Simulation summary

compound	space group	theory	result
VCo3Ni4	I4/mmm	r2SCAN meta-GGA	average Bader volume of V 9.0 Å^3; average Bader volume of Co 10.9 Å^3; average Bader volume of Ni 11.3 Å^3
Hf2TiNi2Pd2As4	Pm	r2SCAN meta-GGA	electronic density of states N(E_F) with SO coupling 0.14 per eV per atom